DFT results

crystal & space group & functional & remark & result \\
\hline
K$_{2}$CsAt$_{3}$ & P-3m1 & HSE06 & - & computed smallest direct band-gap energy E$_{g}$,dir 3.95 eV; computed band gap in the presence of spin-orbit coupling 3.04 eV; computed lowest direct energy gap with spin–orbit effects 3.04 eV \\
Ti6ZnSn & P-6m2 & r²SCAN & - & average volume per atom 17.1 Å³ per atom \\
Al$_{2}$K$_{2}$O$_{3}$F$_{2}$ & C2/m & HSE06 & - & computed VBM–CBM gap 5.83 eV \\
PrCeN$_{2}$ & R-3m & r²SCAN & - & C$_{abs}$/V of a small sphere in water (400–700 nm) 15 μm²/μm³; C$_{abs}$/V of a small sphere in water (700–1350 nm) 12 μm²/μm³ \\
Zr6MnAl2 & P-62m & r²SCAN & metallic, and in good metals electrons carry most of the heat & Pugh's ratio B/G 1.92; longitudinal sound velocity 5.06 km/s; transverse elastic wave velocity v$_{t}$ 2.81 km/s; average speed of sound 3.13 km/s; T$_{Debye}$ 339 K; minimum lattice thermal conductivity 0.79 W/m-K \\
AuRb$_{4}$BrCl$_{2}$ & I4/mmm & r²SCAN+rVV10 shifted to the HSE06 gap & - & refractive index for 589 nm light polarised normal to the c axis 1.78; n (E ∥ c, λ = 589 nm) 1.77 \\
Ti$_{2}$HfSi$_{2}$ & P4/mbm & r²SCAN & - & n(Hf 5d) per atom summed over filled states 3.2; E$_{F}$-referenced center of mass of the occupied Hf 5d partial DOS -1.77 eV; n(Ti 3d) per atom summed over filled states 3.0; E$_{F}$-referenced center of mass of the occupied Ti 3d partial DOS -1.60 eV; n(Si 3p) per atom summed over filled states 3.0; E$_{F}$-referenced center of mass of the occupied Si 3p partial DOS -3.30 eV \\
NiTiB$_{3}$ & Cmcm & r²SCAN & - & Ti 3d projected DOS at the Fermi level (states/eV per Ti atom) 0.57; Ni 3d projected DOS at the Fermi level (states/eV per Ni atom) 0.57; B 2p projected DOS at the Fermi level (states/eV per B atom) 0.13 \\
B$_{2}$TeO$_{6}$ & P2$_{1}$/c & r²SCAN + SOC & - & spin-orbit-induced spin splitting in the valence band 0.00 meV; α (VB spin splitting) 0.00 eV Å; SOC-induced conduction-band spin splitting 0.00 meV; conduction band spin splitting parameter α$_{c}$ 0.00 eV Å \\
BiHf$_{8}$ & I4/mmm & r²SCAN & - & Re(ε) at 633 nm 0.88; Im(ε) at 633 nm 19 \\
Y$_{5}$Si$_{3}$N$_{9}$ & Cmce & HSE06 & - & computed VBM–CBM gap 3.02 eV \\
PuCs$_{2}$Br$_{4}$Cl$_{2}$ & C2/m & r²SCAN+U & - & net magnetic moment μ 0.00 μB/atom \\
AgMnSrP & P4/nmm & r²SCAN & - & ε$_{2}$^inter(0.5 eV) 78; ε$_{2}$^inter(0.75 eV) 23; ε$_{2}$^inter(1 eV) 19; ε$_{2}$^inter(1.25 eV) 12; ε$_{2}$^inter(1.5 eV) 8.6; ε$_{2}$^inter(2 eV) 7.6 \\
CrH2 & I4/mmm & r²SCAN & - & formation energy from the elements 0.00 eV atom⁻¹ \\
AlZn$_{5}$Ag & C2/c & r²SCAN & - & optical reflectivity R at 450 nm 77 %; optical reflectivity R at 550 nm 75 %; optical reflectivity R at 633 nm 74 %; optical reflectivity R at 650 nm 73 % \\
YPd4Pt & C2/m & r²SCAN & - & electronic DOS at the Fermi energy 0.41 per eV per atom \\
Cd$_{2}$PO$_{5}$H & P-1 & r²SCAN & - & n(Cd 4d) per atom summed over filled states 9.9; Cd 4d-band center vs. VBM (occupied states) -6.17 eV; n(H 1s) per atom summed over filled states 0.3; H 1s-band center vs. VBM (occupied states) -5.54 eV; n(P 3p) per atom summed over filled states 1.0; P 3p-band center vs. VBM (occupied states) -4.88 eV \\
La$_{6}$Ge$_{3}$S$_{14}$ & P3 & r²SCAN & - & n(S 3p) per atom summed over filled states 4.6; S 3p-band center vs. VBM (occupied states) -2.76 eV \\
In$_{2}$Pd$_{4}$YCa & P-6m2 & r²SCAN & - & ħω_p 5.27 eV; RMS Fermi velocity 6.62 ×10⁵ m/s; product of electrical resistivity ρ and carrier mean free path λ 12.4 ×10⁻¹⁶ Ω m²; minimum plasma energy ħω_p 3.86 eV; max. plasma freq. 5.85 eV; product of bulk resistivity and mean free path (ρ$_{0λ}$) along the optimal axis 10.3 ×10⁻¹⁶ Ω m² \\
Hf$_{3}$SrAs$_{4}$ & P6$_{3}$/mmc & r²SCAN & - & mean imaginary part of the interband dielectric function from 800 to 2500 nm 21 \\
VMo4Rh5 & Pmmm & r²SCAN & - & shear modulus 141 GPa; Young's modulus 362 GPa; Poisson's ratio σ 0.29; ρ$_{calc}$ 11 g/cm³; bulk modulus B 282 GPa; universal elastic anisotropy index 1.1 \\
ZrTl$_{2}$S$_{3}$ & P2$_{1}$/m & r²SCAN+rVV10 shifted to the HSE06 gap & - & n (λ = 589 nm, E at 31° to c) 3.30; index of refraction at 589 nm along a principal axis tilted 24° from a 3.38; refractive index n$_{b}$ at 589 nm 3.39 \\
Pt$_{2}$MnLa & R-3m & r²SCAN & - & net magnetic moment μ 0.00 μB/atom \\
CePS$_{4}$ & I4$_{1}$/acd & r²SCAN & - & net magnetic moment μ 0.00 μB/atom \\